Computed values

TbCu(SO₄)(OH)₃ [Pnma] was studied in r²SCAN, where its first moment of the normalized terbium partial phonon density of states equals 136 cm⁻¹, its first moment of the normalized copper partial phonon density of states equals 203 cm⁻¹, its first moment of the normalized hydrogen partial phonon density of states equals 1687 cm⁻¹, its first moment of the normalized sulfur partial phonon density of states equals 687 cm⁻¹ and its first moment of the normalized oxygen partial phonon density of states equals 474 cm⁻¹. Sr₂Nb₂O₇ [C2/m] was studied in r²SCAN, where its first moment of the normalized strontium partial phonon density of states equals 147 cm⁻¹, its first moment of the normalized niobium partial phonon density of states equals 267 cm⁻¹ and its first moment of the normalized oxygen partial phonon density of states equals 409 cm⁻¹. BiGaO3 [R3c] was studied in r²SCAN, where its first moment of the normalized bismuth partial phonon density of states equals 102 cm⁻¹, its first moment of the normalized gallium partial phonon density of states equals 226 cm⁻¹ and its first moment of the normalized oxygen partial phonon density of states equals 402 cm⁻¹. Mn₂GeSe₄ [I-42m] was studied in r²SCAN+rVV10, where its first moment of the normalized manganese partial phonon density of states equals 166 cm⁻¹, its first moment of the normalized germanium partial phonon density of states equals 198 cm⁻¹ and its first moment of the normalized selenium partial phonon density of states equals 142 cm⁻¹. Within r²SCAN, NbS [P-6m2] is found to have a first moment of the normalized niobium partial phonon density of states of 180 cm⁻¹ and a first moment of the normalized sulfur partial phonon density of states of 314 cm⁻¹. Ag₄GeP₁₀ [R3m] was studied in r²SCAN, where its first moment of the normalized silver partial phonon density of states equals 96 cm⁻¹, its first moment of the normalized germanium partial phonon density of states equals 123 cm⁻¹ and its first moment of the normalized phosphorus partial phonon density of states equals 309 cm⁻¹. ilmenite-type TiSnO3 [R-3] was studied in r²SCAN+rVV10, where its first moment of the normalized titanium partial phonon density of states equals 300 cm⁻¹, its first moment of the normalized tin partial phonon density of states equals 132 cm⁻¹ and its first moment of the normalized oxygen partial phonon density of states equals 427 cm⁻¹. Within r²SCAN, DyOF [R-3m] is found to have a first moment of the normalized dysprosium partial phonon density of states of 145 cm⁻¹, a first moment of the normalized oxygen partial phonon density of states of 442 cm⁻¹ and a first moment of the normalized fluorine partial phonon density of states of 289 cm⁻¹. Within r²SCAN+rVV10, AlPSe [C2/m] is found to have a first moment of the normalized aluminum partial phonon density of states of 309 cm⁻¹, a first moment of the normalized phosphorus partial phonon density of states of 253 cm⁻¹ and a first moment of the normalized selenium partial phonon density of states of 149 cm⁻¹. Ru₂O₃F₃ [R-3] was studied in r²SCAN, where its first moment of the normalized ruthenium partial phonon density of states equals 259 cm⁻¹, its first moment of the normalized oxygen partial phonon density of states equals 447 cm⁻¹ and its first moment of the normalized fluorine partial phonon density of states equals 300 cm⁻¹. Within r²SCAN+rVV10, C₇H₅Br₂O₂Re [P2₁/m] is found to have a first moment of the normalized rhenium partial phonon density of states of 168 cm⁻¹, a first moment of the normalized hydrogen partial phonon density of states of 1657 cm⁻¹, a first moment of the normalized carbon partial phonon density of states of 811 cm⁻¹, a first moment of the normalized oxygen partial phonon density of states of 468 cm⁻¹ and a first moment of the normalized bromine partial phonon density of states of 106 cm⁻¹. Within r²SCAN+rVV10, Li₂C₆H₄O₈S₂·2H₂O [P-1] is found to have a first moment of the normalized lithium partial phonon density of states of 360 cm⁻¹, a first moment of the normalized hydrogen partial phonon density of states of 1683 cm⁻¹, a first moment of the normalized carbon partial phonon density of states of 885 cm⁻¹, a first moment of the normalized oxygen partial phonon density of states of 489 cm⁻¹ and a first moment of the normalized sulfur partial phonon density of states of 659 cm⁻¹. Within r²SCAN, Bi₂O₃ [P2₁/c] is found to have a first moment of the normalized bismuth partial phonon density of states of 105 cm⁻¹ and a first moment of the normalized oxygen partial phonon density of states of 358 cm⁻¹. Within r²SCAN, CsTl(SO₄)₂ [P-3] is found to have a first moment of the normalized cesium partial phonon density of states of 56 cm⁻¹, a first moment of the normalized thallium partial phonon density of states of 102 cm⁻¹, a first moment of the normalized sulfur partial phonon density of states of 665 cm⁻¹ and a first moment of the normalized oxygen partial phonon density of states of 485 cm⁻¹. Within r²SCAN, ScIn₂AlO₆ [R3] is found to have a first moment of the normalized scandium partial phonon density of states of 293 cm⁻¹, a first moment of the normalized indium partial phonon density of states of 172 cm⁻¹, a first moment of the normalized aluminum partial phonon density of states of 387 cm⁻¹ and a first moment of the normalized oxygen partial phonon density of states of 450 cm⁻¹. In experiments on InAs (cubic, F-43m), the Debye temperature is 248 K (300 K). wurtzite InAs [P63mc] was studied in r²SCAN+rVV10, where its DOS-weighted average phonon frequency ωav equals 147 cm⁻¹, its TD derived from the average phonon frequency equals 281 K, its largest gap in the vibrational density of states (VDOS) equals 25 cm⁻¹, its E_ZPE equals 27.3 meV per atom and its constant-volume specific heat capacity at 298 K equals 0.250 J g⁻¹ K⁻¹. higher manganese silicide Mn₄Si₇ was studied in r²SCAN, where its DOS-weighted average phonon frequency ωav equals 318 cm⁻¹, its TD derived from the average phonon frequency equals 610 K, its largest gap in the vibrational density of states (VDOS) equals 0 cm⁻¹, its E_ZPE equals 59.2 meV per atom and its constant-volume specific heat capacity at 298 K equals 0.536 J g⁻¹ K⁻¹. Within r²SCAN+rVV10, chalcopyrite In₀.₅Ga₀.₅As is found to have a first moment of the normalized indium partial phonon density of states of 124 cm⁻¹, a first moment of the normalized gallium partial phonon density of states of 172 cm⁻¹ and a first moment of the normalized arsenic partial phonon density of states of 181 cm⁻¹. Within r²SCAN, WMn₂B₄ [Immm] is found to have a first moment of the normalized tungsten partial phonon density of states of 157 cm⁻¹, a first moment of the normalized manganese partial phonon density of states of 257 cm⁻¹ and a first moment of the normalized boron partial phonon density of states of 604 cm⁻¹. Within r²SCAN+rVV10, Cs2S3 [Cmc21] is found to have a first moment of the normalized cesium partial phonon density of states of 58 cm⁻¹ and a first moment of the normalized sulfur partial phonon density of states of 205 cm⁻¹. Sr₂AgF₆ [Cmce] was studied in r²SCAN, where its first moment of the normalized silver partial phonon density of states equals 147 cm⁻¹, its first moment of the normalized strontium partial phonon density of states equals 147 cm⁻¹ and its first moment of the normalized fluorine partial phonon density of states equals 253 cm⁻¹. Within r²SCAN, orthorhombic PbHfO₃ [Pbam] is found to have a first moment of the normalized lead partial phonon density of states of 71 cm⁻¹, a first moment of the normalized hafnium partial phonon density of states of 159 cm⁻¹ and a first moment of the normalized oxygen partial phonon density of states of 374 cm⁻¹. Within r²SCAN, Ca3Al2Ge3O12 [Ia-3d] is found to have a first moment of the normalized calcium partial phonon density of states of 242 cm⁻¹, a first moment of the normalized aluminum partial phonon density of states of 396 cm⁻¹, a first moment of the normalized germanium partial phonon density of states of 306 cm⁻¹ and a first moment of the normalized oxygen partial phonon density of states of 485 cm⁻¹. Within r²SCAN+rVV10, Ba₂N₂I [C2/c] is found to have a first moment of the normalized barium partial phonon density of states of 95 cm⁻¹, a first moment of the normalized nitrogen partial phonon density of states of 463 cm⁻¹ and a first moment of the normalized iodine partial phonon density of states of 75 cm⁻¹. RbLuBeF6 [P21/m] was studied in r²SCAN, where its first moment of the normalized rubidium partial phonon density of states equals 89 cm⁻¹, its first moment of the normalized lutetium partial phonon density of states equals 142 cm⁻¹, its first moment of the normalized beryllium partial phonon density of states equals 720 cm⁻¹ and its first moment of the normalized fluorine partial phonon density of states equals 301 cm⁻¹. KZnAs [P63/mmc] was studied in r²SCAN+rVV10, where its first moment of the normalized potassium partial phonon density of states equals 116 cm⁻¹, its first moment of the normalized zinc partial phonon density of states equals 151 cm⁻¹ and its first moment of the normalized arsenic partial phonon density of states equals 146 cm⁻¹. LaNiSb [F-43m] was studied in r²SCAN, where its first moment of the normalized lanthanum partial phonon density of states equals 123 cm⁻¹, its first moment of the normalized nickel partial phonon density of states equals 99 cm⁻¹ and its first moment of the normalized antimony partial phonon density of states equals 120 cm⁻¹. K₂Ge(IO₃)₆ [R-3] was studied in r²SCAN, where its first moment of the normalized potassium partial phonon density of states equals 117 cm⁻¹, its first moment of the normalized germanium partial phonon density of states equals 264 cm⁻¹, its first moment of the normalized iodine partial phonon density of states equals 194 cm⁻¹ and its first moment of the normalized oxygen partial phonon density of states equals 415 cm⁻¹. Within r²SCAN, PtP₂ [Pnnm] is found to have a first moment of the normalized platinum partial phonon density of states of 157 cm⁻¹ and a first moment of the normalized phosphorus partial phonon density of states of 371 cm⁻¹. Within r²SCAN, Cr₂NiB₂ [Immm] is found to have a first moment of the normalized chromium partial phonon density of states of 261 cm⁻¹, a first moment of the normalized nickel partial phonon density of states of 240 cm⁻¹ and a first moment of the normalized boron partial phonon density of states of 576 cm⁻¹. RbAg₂FeV₂O₈ [P-3] was studied in r²SCAN+U, where its first moment of the normalized rubidium partial phonon density of states equals 85 cm⁻¹, its first moment of the normalized silver partial phonon density of states equals 82 cm⁻¹, its first moment of the normalized iron partial phonon density of states equals 231 cm⁻¹, its first moment of the normalized vanadium partial phonon density of states equals 406 cm⁻¹ and its first moment of the normalized oxygen partial phonon density of states equals 411 cm⁻¹. eta-carbide Nb₃Cr₃C was studied in r²SCAN, where its first moment of the normalized niobium partial phonon density of states equals 195 cm⁻¹, its first moment of the normalized chromium partial phonon density of states equals 236 cm⁻¹ and its first moment of the normalized carbon partial phonon density of states equals 610 cm⁻¹.